First-principles data

According to RPBE, Zn-decorated Σ11 (332)[1-10] STGB of FCC Cu (solute coverage 0.83 atoms/nm²) (remark: the same calculation in r2SCAN missed its lab check) has a minimum segregation energy over all sites, relative to the most stable bulk Cu site (negative if bound) of -0.12 eV.
At the r2SCAN level, Ag transport along the coincidence interface of Cu(111) with Ru(0001) (13:12 interface supercell, azimuthal rotation 16.1°, misfit strain of -2.7% and -2.7% taken up by Ru) (remark: this method missed its lab check; an idealized interface) shows a segregation energy, E_seg, with respect to the most stable bulk site in Cu (negative for attraction) of -0.04 eV.